## ruthenium monosilicide (RuSi) [Pm-3m, No. 221], random distribution of interstitial oxygen, N_defects/N_sites = 6.1/100
r2SCAN on PBEsol geometries results
density of states at the Fermi level: 0.20 states/(eV atom)

## deprotonation of [VOF3(H2O)2] to [VOF3(OH)(H2O)]⁻ and H⁺ in aqueous solution
ωB97M-V/SMD//B3LYP-D4 with 12 explicit outer waters results
remark: this method missed its lab check; the method's mean absolute error on like measurements is 1.6 log units
acid dissociation constant (pKa) at 25 °C: 1.7
ΔrG° at 25 °C: 9.8 kJ/mol

## non-crystalline SiO2 with 4.1 surface OH groups per square nanometer, reaction O-H* + Hf(NMe2)4 → O-Hf(NMe2)3* + HNMe2 (Hf(NMe2)4 = tetrakis(dimethylamido)hafnium) at a full inhibitor layer of butyltrihydroxysilane (bound by Si(nBu)(OH)3 + H* → SiC4H11O2* + H2O; 2.8 per nm²), surface cell area 1.45 nm², p = 10 Pa
transition-state theory on r2SCAN+rVV10 results
remark: not checked against measurements; an unconfirmed saddle; one patch of a glass that a learned potential made; the slab has a lower form; with estimated vibrations
log10(A / s⁻¹) for the reaction from the adsorbed state at 250 °C: 13.1
log10 of the rate constant from the adsorbed state in s⁻¹ at 250 °C: 3.2

## monoclinic Hf0.5Zr0.5O2 (P21/c) alloyed with Ti at 6.25% of the metal sites, -2% biaxial strain relative to the polar phase's (111) plane, lowest-energy orientation for this phase, one Hf15Zr15Ti2O64 SQS cell
r²SCAN results
remark: not checked against measurements; the monoclinic phase is strongly distorted
calculated bandgap (counting any defect levels): 3.74 eV

## adsorbed Ti(NH3)Br on N/Ti-terminated TiN(100)
RPBE//rev-vdW-DF2 results
remark: the same calculation in rev-vdW-DF2 missed its lab check
formation energy referenced to solid Ti and gas-phase HBr, NH3 and H2: -0.96 eV

## Si–O bond cleavage in Si(OH)3-OSiH3 (a cluster model of SiO2) by OH⁻ in aqueous solution, 1 further explicit water, etchant at 1 mol/L, associative path
DLPNO-CCSD(T)/CBS//B3LYP-D4 plus ωB97M-V/SMD solvation results
remark: this method missed its lab check; with so few waters the separated reactants lie too high, so the etchant seems too reactive
Gibbs free energy of association of the separated reactants into the reactant complex at 25 °C: -30.8 kJ/mol
relative Gibbs energy of TS1 (Si-O bond forming and H transfer, 25 °C, separated reactants taken as zero): 21.1 kJ/mol
ΔG of the adduct intermediate with respect to the separate reactants at 25 °C: -24.5 kJ/mol
ΔG of TS2 vs. separated reactants (Si–O cleavage, 25 °C): 1.9 kJ/mol
ΔG of the product complex vs. separated reactants (25 °C): -30.7 kJ/mol

## elementary step CN* -> C* + N* on the Rh(211) surface
RPBE//rev-vdW-DF2 results
reaction barrier measured from the adsorbed reactant: 1.57 eV

## elementary step CH3CHC(C)O* + O* → CH2CHC(C)O* + OH* on Mo(321)
r2SCAN+rVV10//rev-vdW-DF2 results
remark: the same calculation in rev-vdW-DF2 missed its lab check
energy barrier measured from the isolated adsorbed reactants: 1.51 eV